{"formula": "Ge-Ge bond cleavage by F⁻ in the germanium cluster model Ge(OH)2F-GeH3 in water", "case": "with 3 extra explicit water molecules and 1 M etchant, via an associative route", "xc": "B3LYP-D4/C-PCM", "remark": "this method missed its lab check; B3LYP-D4 and ωB97M-V disagree, so the saddle may be misplaced; a lower path may exist; ωB97M-V's barriers for Ge and SiGe are far above those from measured etch rates", "Gibbs free energy at 25 °C of the upper point relative to the lower point (points taken from the ωB97M-V barrier) [kJ mol⁻¹]": 175.0}
{"formula": "AlN", "case": "Al-site Au, charge -1, spin 1/2, about C3v symmetry, nucleus: Al with 4 N at 1.86 to 1.91 Å, 3.11 Å from the atom with the most spin, mean of 3 alike", "xc": "r²SCAN on HSE06 geometries", "remark": "the isotropic part lacks core polarization", "isotropic hyperfine parameter a for ²⁷Al [MHz]": -12.7, "²⁷Al anisotropic hyperfine constant b (A∥ = a + 2b) [MHz]": -0.35}
{"formula": "gas-phase dissociation HiPr-fmd → CH3CHNHCHNCH(CH3)2 + CH3", "case": "parent molecule: N,N'-diisopropylformamidine", "xc": "CCSD(T)//ωB97X-D3(BJ)", "remark": "not checked against measurements", "bond dissociation energy (BDE) at 0 K [eV]": 3.50}
{"formula": "GaN", "case": "interstitial Rh, charge 0, spin 1/2, about C1 symmetry, nucleus: N with 3 Ga at 1.85 to 2.10 Å and 1 Rh at 1.92 Å, 1.92 Å from the atom with the most spin", "xc": "HSE06", "¹⁴N A-tensor eigenvalue of smallest magnitude [MHz]": -2.68, "intermediate-magnitude principal value of the ¹⁴N hyperfine tensor [MHz]": -3.02, "¹⁴N HFC tensor principal value of greatest magnitude [MHz]": 35.6, "core-polarization contribution to the ¹⁴N isotropic hyperfine coupling constant [MHz]": -13.0}
{"formula": "interfacial N dangling bond backed by three Ga, with F added, in SiO2 on the polar faces of GaN", "case": "1.0 Å deep in GaN, interface 2, N-face (000-1) GaN/SiO2", "xc": "HSE06", "remark": "one site in one model; the site was built around H, so may be tight; a lower structure may be missing; not checked against measurements", "F binding energy (positive if bound) relative to interstitial F 4.9 Å into GaN, Fermi level at the GaN VBM [eV]": 3.31, "binding energy (positive if bound) relative to interstitial F 4.9 Å into the GaN, Fermi level at mid-gap of GaN [eV]": 1.70}
{"formula": "Pt/Au(100) (single adatom)", "xc": "r²SCAN+rVV10", "shortest interatomic distance to Au at the equilibrium adsorption site (lowest in energy) [angstrom]": 2.63, "vertical distance above the outermost atom of the clean surface, at the minimum-energy site [angstrom]": 1.40, "Bader partial charge at the energetically preferred site [e]": -0.16, "magnitude of the Hirshfeld atomic spin population N↑ − N↓ of the adatom at the minimum-energy site [μ_B]": 0.00}
{"formula": "MgO2Zn", "sg": "Pmc2_1, no. 26", "case": "Zn-site Pd, chemically ordered alloy", "xc": "HSE06", "remark": "less sure for a partly filled d or f shell; the host's gap may be too narrow", "(+2/+1) charge transition level above the VBM [eV]": 0.49, "(+2/+1) charge transition level below the CBM [eV]": 3.37, "(+1/0) charge transition level above the VBM [eV]": 1.54, "(+1/0) charge transition level below the CBM [eV]": 2.32, "(0/−1) charge transition level above the VBM [eV]": 3.05, "(0/−1) charge transition level below the CBM [eV]": 0.81}
{"formula": "Pca2_1 Hf0.5Zr0.5O2(111) ferroelectric capacitor with Ir(111) electrodes under short-circuit boundary conditions", "case": "6 cation planes thick, ordered alloy, fcc Ir strained to fit the film, abrupt single-domain model, polarization counted from cubic fluorite, with 1 O removed for each outermost cation at its top interface, polarized away from the top interface, at the interface that the polarization points toward", "xc": "r²SCAN+rVV10", "remark": "not checked against measurements", "d_int (last cation plane of the film to first plane of the electrode) [angstrom]": 2.74, "electrode rumpling (first atomic layer) [angstrom]": 0.17, "Bader charge per unit area of the electrode half nearer the interface [e/nm²]": -1.43, "average Bader charge of the film's outermost O atoms [e]": -1.24, "maximum height of the film's O atoms above its outermost cation plane [angstrom]": 0.76}